PBEsol+DMFT predicts that tetragonal Rh2CoSb (I4/mmm) has a maximum long-time d-shell magnetic moment in the paramagnetic phase of 1.689 μB and a maximum instantaneous local moment of a d shell of 1.894 μB. PBEsol+DMFT predicts that orthorhombic MnCoPtAu (Pmmm) (remark: not the ground state) has a maximum long-time d-shell magnetic moment in the paramagnetic phase of 3.986 μB and a maximum instantaneous local moment of a d shell of 4.073 μB. PBEsol+DMFT predicts that tetragonal Ba2PdAgC (P4/mmm) has a maximum long-time d-shell magnetic moment in the paramagnetic phase of 0.008 μB, a maximum instantaneous local moment of a d shell of 0.789 μB and a quasiparticle mass enhancement 1/Z of 1.005. PBEsol+DMFT gives B11 TiAu (P4/nmm) a maximum long-time d-shell magnetic moment in the paramagnetic phase of 0.115 μB, a maximum instantaneous local moment of a d shell of 1.659 μB and a quasiparticle mass enhancement 1/Z of 1.155. PBEsol+DMFT gives hexagonal CaRh3Sn2 (P6mm) a maximum long-time d-shell magnetic moment in the paramagnetic phase of 0.033 μB, a maximum instantaneous local moment of a d shell of 1.101 μB and a quasiparticle mass enhancement 1/Z of 1.098. PBEsol+DMFT predicts that hexagonal Mn3Pb (P63/mmc) has a maximum long-time d-shell magnetic moment in the paramagnetic phase of 3.682 μB and a maximum instantaneous local moment of a d shell of 3.797 μB. PBEsol+DMFT gives cubic MgHfPd2 (Fm-3m) (+1% (111) biaxial strain) a maximum long-time d-shell magnetic moment in the paramagnetic phase of 0.013 μB, a maximum instantaneous local moment of a d shell of 0.716 μB and a quasiparticle mass enhancement 1/Z of 1.008. PBEsol+DMFT predicts that 2H-NbS2 (P63/mmc) (+1.2% biaxial strain in the (0001) plane) has a maximum long-time d-shell magnetic moment in the paramagnetic phase of 0.266 μB, a maximum instantaneous local moment of a d shell of 1.693 μB and a quasiparticle mass enhancement 1/Z of 1.199. PBEsol+DMFT predicts that ZrV2B2 (I4/mmm) has a maximum long-time d-shell magnetic moment in the paramagnetic phase of 0.116 μB, a maximum instantaneous local moment of a d shell of 1.797 μB and a quasiparticle mass enhancement 1/Z of 1.180. PBEsol+DMFT predicts that TiAlO3 (R-3) (+1% biaxial strain in the (0001) plane, other dimensions held) has a maximum long-time d-shell magnetic moment in the paramagnetic phase of 0.652 μB, a maximum instantaneous local moment of a d shell of 1.357 μB and a quasiparticle mass enhancement 1/Z of 2.277. PBEsol+DMFT gives monoclinic MnGa2S2O2 (C2) (remark: not the ground state) a maximum long-time d-shell magnetic moment in the paramagnetic phase of 4.829 μB and a maximum instantaneous local moment of a d shell of 4.847 μB. PBEsol+DMFT predicts that NiRhCo8 (P4/m) has a maximum long-time d-shell magnetic moment in the paramagnetic phase of 0.918 μB, a maximum instantaneous local moment of a d shell of 1.666 μB and a quasiparticle mass enhancement 1/Z of 2.431.